crystal; symmetry; system; functional; remark; electron effective mass m* [m₀]; expt.
Si2P2O; Cmc21; -; DFT-PBEsol; -; 0.41; -
cubic K3Bi; Fm-3m; at 1.5 GPa; GLLB-SC; -; 0.17; -
In2AlP2As; I-4m2; -; DFT-PBEsol; -; 0.08; -
c-boron nitride; -; +3% biaxial strain in the (110) plane; GFN1-xTB (tight binding); -; 0.98; -
carbon (C); Fd-3m; +2% biaxial strain in the (001) plane, other dimensions held; DFT (LDA); -; 0.40; unstrained C (diamond, Fd-3m): electron mass 0.386 m_e (single crystal, conductivity, time-resolved cyclotron resonance)
Al3AsSb2; P3m1; +3% uniaxial strain along [0001]; WC; doubtful: the gap is so narrow that the bands may be inverted; 0.08; -
NaN3; R-3m; at 2.5 GPa; PBEsol+D3(BJ); -; 1.39; -
calcite calcium carbonate; R-3c; at 10 GPa; DFT-r2SCAN; doubtful; 1.99; -
defect chalcopyrite zinc thiogallate; -; -; BLYP+D3(BJ); -; 0.24; -
Ca2AsCl; R-3m; -; PBEsol+D3; -; 0.42; -
cubic strontium fluoride; -; -; DFT-PBEsol; -; 0.51; -
zinc-blende SiGe; -; -1% biaxial strain in the (001) plane; BLYP; -; 0.14; -
AlBPSb; P3m1; at 9 GPa; DFT-PBEsol; -; 0.35; -
Al4P3As; P-4m2; -; DFT-PBEsol; -; 0.30; -
ceria (CeO2); Fm-3m; +2.25% biaxial strain in the (001) plane; DFT-r2SCAN; doubtful; 3.51; -
antifluorite potassium telluride; -; -1% uniaxial strain along [001]; SCAN; -; 0.31; -